r²SCAN+rVV10 predicts that non-polar orthorhombic (Pbcn) Hf0.5Zr0.5O2 with Ti on 12.5% of the cation sites (clamped to the polar phase's (111) plane at +2% biaxial strain, in its own lowest orientation, one quasi-random Hf14Zr14Ti4O64 cell) has an ECN(Ti) of 5.5, an average bond length l_av of Ti of 1.959 Å, an ECN(Hf) of 5.8, an average bond length l_av of Hf of 2.087 Å, an ECN(Zr) of 5.8 and an average bond length l_av of Zr of 2.109 Å.